Calculated properties

compound, symmetry, functional, average on-site plus induced spin moment μ_s per Fe [μB]
K2AgFeCl6, No. 14, r2SCAN+U+rVV10, 5